Task: estimate the r2SCAN result for BaMg$_2$Au (space group Cmcm, orthorhombic).
Answer: calculated bandgap 0.00 eV

Task: estimate the HSE06 result for Cd$_2$OTe(110) surface (space group I$\bar{4}$2d, tetragonal) (6.1 Å slab).
Answer: calculated bandgap 1.68 eV